First-principles data

C16H14N4O3S (space group P-1, No. 2) / r2SCAN+rVV10 shifted to the HSE06 gap / long-wavelength index of refraction 1.86 / clamped-ion dielectric permittivity ε(∞) 3.45 / real refractive index (589 nm) 1.93 / Δn(λ → ∞) 0.511 / refractive-index anisotropy at 589 nm 0.610 / direct-transition absorption onset at α = 1 × 10⁴ cm⁻¹ 3.65 eV